compound & space group & method & remark & result \\
\hline
Ca$_{3}$O$_{2}$(OH)$_{2}$ & #186 & hybrid DFT (HSE06) & - & calculated energy gap 5.8 eV \\
Cu$_{2}$AlBS$_{4}$ & #121 & DFT (r2SCAN) & - & net spin moment 0.0 Bohr magnetons per atom \\
LaTh2 & R-3m & linear response in PBEsol & - & dimensionless e-ph coupling constant 0.76 \\
YSeS & #14 & r²SCAN+rVV10 & - & crystallographic density D$_{x}$ 5.19 g/cc; energy relative to the most stable decomposition products 27 meV per atom; cohesive energy E$_{c}$ 5.31 eV per atom; electronic DOS g(E$_{F}$) 0.08 per eV per atom \\
LuIr$_{2}$Be$_{2}$ intermetallic & #139 & DFT (PBEsol) & - & E$_{f}$ -0.5 eV per atom \\
CsGaO2 & Cmmm & DFT (r2SCAN) & - & net spin moment 0.0 Bohr magnetons per atom \\
perovskite TlCrO$_{3}$ & - & DFT (r2SCAN) & - & volume 11 Å³/atom \\
KGe5P7 & Pmc21 & r²SCAN+rVV10 & without LO-TO splitting & top zone-centre optical mode 434 1/cm \\